{"formula": "Ti₁₀VSb₅", "sg": "C2, #5", "case": "neutral Sb vacancy (next to 10 Ti), 32-atom host supercell, chemical potentials taken from the elemental phases", "xc": "MS-PBEl", "remark": "doubtful: it includes the strain energy of another functional's geometry", "formation energy [eV]": 3.9}
{"formula": "Ca₅Mg", "sg": "P6̄2m, #189", "case": "neutral Mg vacancy, calcium-rich, 36 atoms/cell", "xc": "r2SCAN+D3(BJ)-ATM", "remark": "doubtful: it includes the strain energy of another functional's geometry", "formation energy [eV]": 1.4}
{"formula": "Cu₃PSe₄", "sg": "P4̄3m, #215", "case": "neutral Se vacancy, 32-atom host supercell, chemical potentials taken from the elemental phases", "xc": "r2SCAN meta-GGA", "formation energy [eV]": 1.4}
{"formula": "Ni₆AuAg₃In₂", "sg": "P3m1, #156", "case": "neutral Au self-interstitial, 36-atom host supercell, chemical potentials taken from the elemental phases", "xc": "DFT (PBEsol)", "formation energy [eV]": -0.6}
{"formula": "Ba₃Pd₄Au₄", "sg": "I4̄2m, #121", "case": "neutral Pd vacancy, 33-atom host supercell, chemical potentials taken from the elemental phases", "xc": "HSE06 hybrid DFT", "remark": "doubtful: it includes the strain energy of another functional's geometry", "formation energy [eV]": 0.8}
{"formula": "TiNbO₄", "sg": "Pmma, #51", "case": "neutral O vacancy (next to 3 Ti), 24-atom host supercell, chemical potentials taken from the elemental phases", "xc": "r2SCAN meta-GGA", "formation energy [eV]": 5.7}
{"formula": "Ba₃Zn₄Si₄", "sg": "Immm, #71", "case": "neutral Zn vacancy (3-fold site), 33-atom host supercell, chemical potentials taken from the elemental phases", "xc": "r2SCAN meta-GGA", "formation energy [eV]": 1.3}
{"formula": "Cd₃ZnS₂Se₂", "sg": "Cmm2, #35", "case": "neutral Cd vacancy (site 1 of 2), 32-atom host supercell, chemical potentials taken from the elemental phases", "xc": "PET-MAD-S 1.6 (machine-learned potential)", "formation energy [eV]": 3.7}
{"formula": "Sr₂CaPt₈Pd", "sg": "C2/m, #12", "case": "neutral Pt vacancy (6-fold site), 36-atom host supercell, chemical potentials taken from the elemental phases", "xc": "HSE06 hybrid DFT", "remark": "doubtful: it includes the strain energy of another functional's geometry", "formation energy [eV]": 0.8}
{"formula": "Cd₅ZnS₂Te₄", "sg": "Pm, #6", "case": "neutral S vacancy (site 2 of 2), 24-atom host supercell, chemical potentials taken from the elemental phases", "xc": "optB88-vdW", "remark": "doubtful: it includes the strain energy of another functional's geometry", "formation energy [eV]": 2.5}
{"formula": "Hf3Zr2CN4", "sg": "R3m", "case": "neutral Hf vacancy (site 2 of 3), 30-atom cell, from the pure elements", "xc": "MS0", "remark": "doubtful: it includes the strain energy of another functional's geometry", "formation energy [eV]": 4.6}
{"formula": "HfTi2SiO8", "sg": "P2/m", "case": "neutral O vacancy (next to 2 Hf and 1 Ti), 48-atom cell, from the pure elements", "xc": "SevenNet-l3i5 (machine-learned potential)", "formation energy [eV]": 5.3}
{"formula": "Mg₃Y₃IrAgCu", "sg": "P3, #143", "case": "neutral Mg-on-Y antisite, 27-atom host supercell, chemical potentials taken from the elemental phases", "xc": "r2SCAN+SOC", "remark": "doubtful: it includes the strain energy of another functional's geometry", "formation energy [eV]": 0.9}
{"formula": "In₄Al₂N₅As", "sg": "Cm, #8", "case": "neutral As-on-In antisite (site 3 of 4), 36-atom host supercell, chemical potentials taken from the elemental phases", "xc": "DFT-LDA", "remark": "doubtful: it includes the strain energy of another functional's geometry", "formation energy [eV]": 2.1}
{"formula": "half-Heusler YPdBi", "case": "neutral Y-on-Bi antisite, 24-atom host supercell, chemical potentials taken from the elemental phases", "xc": "optB88-vdW", "remark": "doubtful: it includes the strain energy of another functional's geometry", "formation energy [eV]": 2.4}
{"formula": "Na2AgPbCl6", "sg": "R3", "case": "neutral Cl vacancy (site 1 of 2), 30-atom cell, from the pure elements", "xc": "DFT (PBEsol)", "formation energy [eV]": 0.9}